DD-PBE0 on HSE06 geometries gives a niobium–zirconium defect pair (Nb_Hf–Zr_Hf) in monoclinic HfO2 (charge 0, spin 1/2, about C1 symmetry) a net spin on all the Hf atoms of 0.03 electrons, a net spin on all the Nb atoms of 0.77 electrons, a net spin on all the O atoms of 0.19 electrons and a net spin on all the Zr atoms of 0.01 electrons.
PBEsol on HSE06 geometries gives a strontium–strontium defect pair (Sr_Hf–Sr_Hf) in HfO4Zr [Pc] (polar orthorhombic phase, Hf and Zr in alternate (001) planes, charge -1, spin 1/2, about C1 symmetry) (remark: this charge is never the stable one) a net spin on all the Hf atoms of -0.01 electrons, a net spin on all the O atoms of 0.99 electrons, a net spin on all the Sr atoms of 0.03 electrons and a net spin on all the Zr atoms of 0.00 electrons.